We ran optB88-vdW//r2SCAN+rVV10 on the reaction PH2(tBu) → PH(tBu)* + H* (opening one of the surface's Si-Si bonds; PH2(tBu) = (tert-butyl)phosphine) on Cl-terminated Si(100)-(2×1), one Cl per surface dimer atom (1.18 nm² cell) (remark: r2SCAN+rVV10 missed its lab check on barriers) and found that its activation barrier (from the adsorbed state) is 1.40 eV and its transition-state energy (relative to the separated reactants) is 1.01 eV.
When the reaction Ru(C5H5)(CO)2* + H2 → RuH(CO)2* + CpH on amorphous SiO2 with 4.1 OH per nm², carrying the product of O-H* + RuCpEt(CO)2 → O-Ru(C5H5)(CO)2* + C2H6 (1.45 nm² cell) is calculated with ωB97M-V//r2SCAN+rVV10 (remark: not checked against measurements; one patch of a glass that a learned potential made; the precursor's own reaction is doubtful; the slab has a lower form), the activation barrier (from the adsorbed state) is 1.83 eV, the transition-state energy (relative to the separated reactants) is 1.73 eV and the reaction energy (from the separated reactants to the separated products) is 1.46 eV.
We ran ωB97M-V//r2SCAN+rVV10 on the reaction C3H9Si* + H2O → C3H10OSi + H* at a full inhibitor layer of (dimethylamino)trimethylsilane (bound by SiMe3(NMe2) + H* → SiC3H9* + C2H7N; 2.7 per nm²) on amorphous Al<sub>2</sub>O<sub>3</sub> with 7.2×10¹⁴ OH/cm² (1.11 nm² cell) (remark: r2SCAN+rVV10 missed its lab check on layers' densities and losses; a higher saddle may lie on the way; a lower path may exist; one patch of a glass that a learned potential made; the slab has a lower form) and found that its activation barrier (from the adsorbed state) is 1.93 eV and its transition-state energy (relative to the separated reactants) is 1.04 eV.
When the reaction Br* + H* → HBr(g) (recombinative desorption) at the two atoms of one dimer (Si-Br and Ge-H) on otherwise H-covered Si(001) with a (2×1) reconstruction (2.36 nm² cell) is calculated with RPBE//r2SCAN+rVV10 (remark: r2SCAN+rVV10 missed its lab check on barriers; no saddle was found), the activation barrier is 2.09 eV.
When the reaction GeH3* → GeH2* + H* (decomposition of an adsorbed fragment; the group's H moves to a surface Ge atom that is bonded to its site, and its Ge atom bonds to a surface Ge atom that is bonded to its site) at neighbouring atoms of two dimers in one row (Ge-GeH3 and Ge-H) on otherwise clean Ge(001)-2×1 (2.56 nm² cell) is calculated with HSE06-D3(BJ)//r2SCAN+rVV10 (remark: r2SCAN+rVV10 missed its lab check on barriers; a state with two lone dangling bonds may have a lower, spin-polarized form), the activation barrier is 0.50 eV and the reverse barrier is 0.54 eV.
When the reaction Hf(NMe2)4 → Hf(NMe2)3* + NMe2* (dissociative adsorption) on clean GaAs(110) (1.35 nm² cell) is calculated with r2SCAN+rVV10 (remark: this method missed its lab check on barriers; the saddle may be that of another motion), the activation barrier (from the adsorbed state) is 0.93 eV, the transition-state energy (relative to the separated reactants) is -1.12 eV, the reverse barrier is 0.09 eV and the overall barrier (largest rise from any state to a later one) is 0.93 eV.
We ran RPBE//r2SCAN+rVV10 on the etch step *NH + HF(g) → F (on 1 Ga) + *NH-H (HF splitting its H-F bond) on GaN(10-10), with one F on each top Ga and one H on each top N (0.99 nm² cell) (remark: not checked against measurements) and found that its activation barrier (from the adsorbed state) is 1.90 eV, its transition-state energy (relative to the separated reactants) is 1.70 eV and its reverse barrier is 0.30 eV.
When the reaction Si-CH3 + H2 → Si-H + CH4 of one molecule with one Si-CH3 bond in carbon-doped oxide (SiCOH) with two CH3 for every three Si (amorphous Si<sub>27</sub>C<sub>18</sub>O<sub>45</sub>H<sub>54</sub> model) (at the bond with the lowest transition state found) is calculated with r2SCAN+rVV10 (remark: barely checked against measurements; the glass is a bond-switching model; probably about 0.2 eV too low, to judge by coupled cluster on molecules), the activation barrier (from the molecule's lowest state beside the bond) is 2.84 eV.
When the reaction C3H9Si* + H2O → C3H10OSi + H* at a full inhibitor layer of (dimethylamino)trimethylsilane (bound by SiMe3(NMe2) + H* → SiC3H9* + C2H7N; 3.4 per nm²) on amorphous TiO<sub>2</sub> with 4.1×10¹⁴ OH/cm² (1.46 nm² cell) is calculated with r2SCAN+rVV10 (remark: this method missed its lab check on layers' densities and losses; one patch of a glass that a learned potential made), the activation barrier (from the adsorbed state) is 1.27 eV, the transition-state energy (relative to the separated reactants) is 0.80 eV, the reaction energy (from the separated reactants to the adsorbed products) is -0.39 eV, the reaction energy (from the separated reactants to the separated products) is 0.58 eV and the desorption energy of the gaseous product is 0.97 eV.
We ran rev-vdW-DF2//r2SCAN+rVV10 on the reaction Mo(C6H6)2 → Mo(C6H6)* + C6H6 on amorphous Si<sub>3</sub>N<sub>4</sub> film surface with NH<sub>2</sub> and NH site densities of 4.3 and 4.3 nm⁻², respectively (1.16 nm² cell) (remark: r2SCAN+rVV10 missed its lab check on barriers; a lower path may exist; its edge-sharing tetrahedra may be unusually reactive; one patch of a glass that a learned potential made; the saddle may be that of another motion; the slab has a lower form) and found that its activation barrier (from the adsorbed state) is 2.07 eV.
When the reaction iPrOH → C3H7O* + H* (by C-H scission, with the H going to the surface's N; iPrOH = isopropanol) on clean TiN(100) (1.16 nm² cell) is calculated with rev-vdW-DF2//r2SCAN+rVV10 (remark: r2SCAN+rVV10 missed its lab check on barriers; its electronic state is in doubt), the activation barrier (from the adsorbed state) is 1.28 eV and the transition-state energy (relative to the separated reactants) is 0.46 eV.
When the reaction HfCp(NMe2)3 → C11H22HfN3* + H* (by C-H scission; HfCp(NMe2)3 = (cyclopentadienyl)tris(dimethylamido)hafnium) at a full inhibitor layer of methanethiol (bound by MeSH → CH3S* + ½ H2; 8.1 per nm²), less one molecule per cell, on clean (110) facet of W (1.48 nm² cell) is calculated with rev-vdW-DF2//r2SCAN+rVV10 (remark: not checked against measurements; an unconfirmed saddle; its electronic state is in doubt; the reference layer relaxed to a lower form), the activation barrier (from the adsorbed state) is 2.41 eV.
When the reaction C (adatom) + Si (top layer) → C (top layer) + Si (adatom) (an adatom's exchange into the top layer) on clean Si(001)-(2×1) under +1.5% biaxial strain (2.44 nm² cell) is calculated with rev-vdW-DF2//r2SCAN+rVV10 (remark: not checked against measurements; a bare dimer is flat rather than buckled in some state; on this stretched face a flat dimer may be lower), the activation barrier (from the start of the path) is 0.82 eV, the reverse barrier is 1.31 eV and the overall barrier (largest rise from any state to a later one) is 0.83 eV.
We ran r2SCAN+rVV10 on the reaction Si-C + NH3 → Si-NH2 + H-C of one molecule with one Si-C bond in a-SiOC (9 at.% C, H-free, Si<sub>42</sub>C<sub>10</sub>O<sub>64</sub> supercell) (at one 1.89 Å bond picked as typical, with the attacked Si bonded to 3 O and 1 C, and the leaving C to 4 Si at angles of 107°, 114° and 117° to the bond) (remark: barely checked against measurements; the glass is a bond-switching model; other bonds change too; probably about 0.2 eV too low, to judge by coupled cluster on molecules; includes the molecule's move from another atom, where it may react more easily) and found that its activation barrier (from the molecule's lowest state beside the bond) is 2.85 eV.
We ran rev-vdW-DF2//r2SCAN+rVV10 on the reaction Mo(NtBu)2(NMe2)2 → Mo(NtBu)2(NMe2)* + NMe2* (Mo(NtBu)2(NMe2)2 = bis(tert-butylimido)bis(dimethylamido)molybdenum) on clean (111) facet of Cu (1.48 nm² cell) (remark: r2SCAN+rVV10 missed its lab check on barriers) and found that its activation barrier (from the adsorbed state) is 0.79 eV and its transition-state energy (relative to the separated reactants) is -0.44 eV.
We ran RPBE//r2SCAN+rVV10 on the reaction BuSH → SH* + C4H9* (BuSH = butanethiol) on bare Ta(110) (1.23 nm² cell) (remark: r2SCAN+rVV10 missed its lab check on barriers; a lower path may exist) and found that its activation barrier (from the adsorbed state) is 0.82 eV and its transition-state energy (relative to the separated reactants) is 0.03 eV.
When the reaction C2H5O* → C2H4O + H* at a full inhibitor layer of ethanol (bound by EtOH + OH* → C2H5O* + H2O; 3.4 per nm²) on a-WO<sub>3</sub> surface (4.1 OH nm⁻²) representing the native oxide of tungsten (1.46 nm² cell) is calculated with r2SCAN+rVV10 (remark: this method missed its lab check on layers' densities and losses; may be too low, as electrons probably enter the slab's coarsely sampled conduction band; one patch of a glass that a learned potential made), the activation barrier is 2.19 eV, the reaction energy (to the adsorbed products) is 2.05 eV, the reaction energy (to the separated products) is 3.06 eV and the desorption energy of the gaseous product is 1.01 eV.
When the reaction N-H* + butanal → N-(butanal·H)* on AlN(0001) with three NH<sub>2</sub> and one NH<sub>3</sub> per four surface Al atoms (1.00 nm² cell) is calculated with r2SCAN+rVV10 (remark: this method missed its lab check on barriers; a lower, reacted state exists; the polar slab has an unscreened field), the activation barrier (from the adsorbed state) is 0.65 eV.
When the reaction Ru(chd)(CO)3 → Ru(chd)(CO)2* + CO* (Ru(chd)(CO)3 = tricarbonyl(1,3-cyclohexadiene)ruthenium) on clean (0001) facet of Ru (1.01 nm² cell) is calculated with rev-vdW-DF2//r2SCAN+rVV10 (remark: r2SCAN+rVV10 missed its lab check on barriers), the activation barrier (from the adsorbed state) is 0.14 eV and the transition-state energy (relative to the separated reactants) is -3.44 eV.
We ran optB88-vdW//r2SCAN+rVV10 on the reaction HfCp2Me2 → Hf(C5H5)2Me* + Me* (HfCp2Me2 = bis(cyclopentadienyl)dimethylhafnium) on a-MoO<sub>3</sub> surface (4.1 OH nm⁻²) representing the native oxide of molybdenum (1.46 nm² cell) (remark: r2SCAN+rVV10 missed its lab check on barriers; from a constrained structure, not a true saddle; one patch of a glass that a learned potential made) and found that its activation barrier (from the adsorbed state) is 0.75 eV and its transition-state energy (relative to the separated reactants) is -0.28 eV.
We ran r2SCAN+rVV10 on the reaction Si-N + NH3 → Si-NH2 + H-N of one molecule with one Si-N bond in non-crystalline Hf<sub>2</sub>Si<sub>2</sub>O<sub>5</sub>N<sub>2</sub> (at one 1.78 Å bond picked for a low transition state, with the attacked Si bonded to 2 O and 2 N, and the leaving N to 1 Si and 3 Hf at angles of 98°, 112° and 136° to the bond) (remark: barely checked against measurements; a learned potential made the glass; other bonds change too; probably about 0.2 eV too low, to judge by coupled cluster on molecules; the search is unsure in glasses with a metal; the highest of 2 saddles; includes the molecule's move from another atom, where it may react more easily; a higher saddle may lie on the way) and found that its activation barrier (from the molecule's lowest state beside the bond) is 0.41 eV.
We ran r2SCAN+rVV10 on the reaction Mo(PhEt)2 → Mo(PhEt)* + PhEt* (Mo(PhEt)2 = bis(ethylbenzene)molybdenum) on clean (110) facet of Mo (1.12 nm² cell) (remark: this method missed its lab check on barriers; a higher saddle may lie on the way; crowded by its periodic images; the adsorbed molecule has a nearly broken bond; the saddle may be that of another motion) and found that its activation barrier (from the adsorbed state) is 0.75 eV.
When the reaction O-H* + Ta(NtBu)(NEt2)3 → O-Ta(NtBu)(NEt2)2* + HNEt2 (first ligand exchange) on m-HfO<sub>2</sub>(-111) surface with mixed hydroxylation, 2.3 bridging and 2.3 terminal OH per nm² (1.31 nm² cell) is calculated with r2SCAN+rVV10 (remark: this method missed its lab check on barriers), the activation barrier (from the adsorbed state) is 0.26 eV, the transition-state energy (relative to the separated reactants) is -1.65 eV, the reverse barrier (from the adsorbed products) is 0.21 eV and the overall barrier (largest rise from any state to a later one, desorption included) is 1.28 eV.